DFT results

Compound	Space group	Theory	Result
GaNi3	P6_3/mmc	r2SCAN	modulus of rigidity (G) 83.1 GPa; tensile modulus 219 GPa; Poisson's ratio ν 0.32; mass per unit volume 9.20 g cm⁻³; bulk modulus B 201 GPa; universal elastic anisotropy index 0.23
CuAgI2Br6	P-1	r2SCAN+rVV10	magnitude of ms(Cu) with SOC 0.39 μB
AlGaZn14	P4/mmm	r2SCAN	mean Bader effective charge QB of Zn -0.04 e; mean Bader effective charge QB of Ga -0.11 e; mean Bader effective charge QB of Al 0.71 e
Cd4Te3Se	R3m	r2SCAN+rVV10	electron occupation of the 4p subshell per selenium atom 5.2; VBM-referenced center of mass of the occupied Se 4p partial DOS -2.45 eV
RuMgKCl6	P312	r2SCAN+rVV10	average Bader volume per K atom 21.7 Å³; average Bader volume per Mg atom 5.4 Å³; average Bader volume per Ru atom 13.5 Å³; average Bader volume per Cl atom 30.9 Å³
K3As2Br9	P-3m1	r2SCAN + SOC	valence-band spin splitting 0.00 meV; spin-splitting coefficient αVB 0.00 eV Å; SOC-induced conduction-band spin splitting 0.00 meV; linear spin-splitting coefficient of the conduction band 0.00 eV Å
La5Al2Ge2	Cmce	r2SCAN	average Bader volume per La atom 26.3 Å³; average Bader volume per Al atom 34.1 Å³; average Bader volume per Ge atom 36.5 Å³
Zn11IrY	C2/m	r2SCAN	density of states at the Fermi level 0.32 per eV per atom
La2TiRh4Ge3	P-4m2	r2SCAN	interband contribution to ε2 at 0.5 eV 55; interband contribution to ε2 at 0.75 eV 45; interband contribution to ε2 at 1 eV 32; interband contribution to ε2 at 1.25 eV 27; interband contribution to ε2 at 1.5 eV 16; interband contribution to ε2 at 2 eV 19
C12H8N2NaO8P	P-1	r2SCAN+rVV10	effective mass of electrons 11.00 m_0
Sn6Pd4La3	Pnma	r2SCAN	electron occupation of the 5s subshell per tin atom 1.4; centre of gravity of the occupied Sn 5s states with respect to the Fermi energy -7.50 eV; electron occupation of the 5p subshell per tin atom 2.7; centre of gravity of the occupied Sn 5p states with respect to the Fermi energy -2.73 eV
NiMnV2O7	C2	r2SCAN+U shifted to the HSE06 gap	long-wavelength index of refraction 2.29; electronic contribution to the dielectric constant 5.23; index of refraction at 589 nm 2.50; long-wavelength birefringence 0.139; optical birefringence at 589 nm 0.224; energy at which direct absorption first reaches 1 per micrometre 2.49 eV